DFT results

r2SCANh predicts that monoclinic Cu8Ge7SiO8N8 (Cm) has a ΔEf of -0.76 eV per atom.
r2SCAN+rVV10 gives orthorhombic YAsTe (Pnma) a magnetization M of 0.00 μB per atom.